DFT results

- C in Fd-3m, Cd on C's site, charge +1, 3 unpaired electrons, no free-carrier scattering, 1e20 defects/cm³: r2SCAN + T-matrix and Boltzmann transport (remark: this method missed its lab check on dopants that give free carriers; leaves out scattering by the defect's spin or reorientation) 200 K lattice thermal conductivity 644 W/(m·K), 400 K lattice thermal conductivity 459 W/(m·K), 600 K lattice thermal conductivity 408 W/(m·K)